{"compound": "CdNiZn", "space_group": "Imma", "method": "r2SCAN+rVV10", "magnetic moment [Bohr magnetons per atom]": 0.00}
{"compound": "AlFeO6Te", "space_group": "P-42_1m", "method": "DFT-r2SCAN", "magnetic moment [Bohr magnetons per atom]": 0.00}